Calculations on C on O's site next to interstitial H in HfZrO4 (Pc) (on the O site with 2 Hf + 1 Zr neighbours at a mean 2.11 Å, net spin 1 μB at charge +2 and 0 μB at charge +1, in a metastable form at charge +1) with DD-r2SCAN + one-dimensional multiphonon theory with HSE06 coupling (remark: it has rearranged away from the named sites; one charge is never the lowest (negative U); the host also self-traps holes; depends on where the coupling is taken; such values missed their lab check badly, and real capture can be far faster) yield a direct multiphonon-emission cross section for valence-band hole capture at 300 K, q = +1 of 7.8e-23 cm².
Calculations on Pt substituting for Zr in monoclinic zirconia (No. 14) (total magnetic moment 2 μB for q = +2 and 1 μB for q = +1) with r2SCAN + one-dimensional multiphonon theory with HSE06 coupling (remark: the same atoms are lower as another defect; one charge would lose its carrier to a band; the host also self-traps holes; from an extrapolated curve; other routes probably dominate; such values missed their lab check badly, and real capture can be far faster) yield a direct multiphonon-emission cross section for valence-band hole capture at 300 K, q = +1 of 1.1e-22 cm².